Simulation summary

| Crystal | Symmetry | Functional | Energy spacing of the two uppermost valence bands [eV] |
|---|---|---|---|
| Heusler SnTiRu2 | No. 225 | DFT (r2SCAN) | 0.00 |